formula, space group, system, method, remark, result
TiSn2Pt2Se10, P3m1, "neutral Sn-site vacancy (site 1 of 2), supercell size: 45 atoms", r2SCAN+rVV10, doubtful, total spin magnetic moment of the cell 0.168 Bohr magnetons; maximum site-projected spin moment 0.062 Bohr magnetons
TiCo6Si6, P-31m, "substitutional Sb on the Si site (site 1 of 3), on 1 of 18 sublattice sites", DFT-r2SCAN, doubtful, total spin magnetic moment of the cell 2.437 Bohr magnetons
NiBiF5, C2/c, "substitutional Al on the Ni site, on 1 of 4 sublattice sites", DFT-PBEsol, not the ground state, total spin magnetic moment of the cell 5 Bohr magnetons; maximum site-projected spin moment 1.457 Bohr magnetons
cadmoselite (cadmium selenide), -, "substitutional Nb on the Cd site, 25% Nb doping", rSCAN, "doubtful: the moment doesn't fit the electron count, so bands are partly filled on this k-mesh", total spin magnetic moment of the cell 2.392 Bohr magnetons; maximum site-projected spin moment 1.553 Bohr magnetons
GaAl5As2Sb4, P3m1, "neutral As-site vacancy (site 2 of 2), supercell size: 48 atoms", Hartree-Fock, doubtful, total spin magnetic moment of the cell 0.500 Bohr magnetons; maximum site-projected spin moment 0.073 Bohr magnetons
PdSiS3, C2/m, "substitutional Sb on the Pd site, on 1 of 6 sublattice sites", rVV10, "doubtful: the moment doesn't fit the electron count, so bands are partly filled on this k-mesh", total spin magnetic moment of the cell 0.777 Bohr magnetons; maximum site-projected spin moment 0.353 Bohr magnetons
MoVSe2Te2, P-6m2, "Ta substituting for V, 1 in 4", HSE06+D3(BJ), -, total spin magnetic moment of the cell 4.051 Bohr magnetons; maximum site-projected spin moment 1.579 Bohr magnetons
CaGe2O5, Pbam, "Au substituting for Ge (6-fold site), 1 in 8", vdW-DF-C09, -, total spin magnetic moment of the cell 0.993 Bohr magnetons; maximum site-projected spin moment 0.349 Bohr magnetons